Calculated properties

formula	case	theory	remark	reaction energy ΔE for the same dissociation step (most stable product found relative to the isolated reactants, possibly bonded differently than in the equation) [eV]
amorphous InGaZnO4 with 6.9 OH per nm²	etch step HF(g) → F (on 1 In) + H (on 1 O) (HF splitting its H-F bond, starting over Zn and O), 1.16 nm² cell	RPBE//r2SCAN+rVV10	not checked against measurements; one patch of a glass that a learned potential made; other bonds change too; the surface is metastable, as it has a lower form	-0.81